## ordered Mg0.25Cd0.75Se (space group #215), start: HSE06
G0W0 from HSE06 results
lowest direct QP gap from one-shot GW starting from HSE06: 2.53 eV
difference between the lowest direct and fundamental band gaps (E_dir − E_g) from G₀W₀ on top of HSE06: 0.00 eV

## KZnVO4 (space group #9), start: HSE06
G0W0 from HSE06 results
lowest direct QP gap from one-shot GW starting from HSE06: 6.48 eV
difference between the lowest direct and fundamental band gaps (E_dir − E_g) from G₀W₀ on top of HSE06: 0.06 eV

## ordered Ga0.5Al0.5Sb (space group #156), start: HSE06
G0W0 from HSE06 results
lowest direct QP gap from one-shot GW starting from HSE06: 1.12 eV
difference between the lowest direct and fundamental band gaps (E_dir − E_g) from G₀W₀ on top of HSE06: 0.00 eV